DFT results

PBEsol predicts that AlScO₃ in #140 (at p = 4 GPa) (remark: doubtful) has an orientationally averaged effective hole mass (harmonic average) of 1.090 m₀.

PBEsol predicts that B₁₂GeC₂ in #8 (uniaxial strain ε = +2.4% along [001]) (remark: doubtful) has an orientationally averaged effective hole mass (harmonic average) of 0.660 m₀.